| Formula | Symmetry | Functional | Debye characteristic temperature from elastic data [K] |
|---|---|---|---|
| SnGeSi2O8 | P1 | rigid-ion Morse (force field) | 300.3 |